Simulation summary

DFT-r2SCAN gives VNO (P21/c, No. 14) (constrained to the NbNO lattice) a mean distance from the V site to its 7 nearest neighbours of 2.130 Å.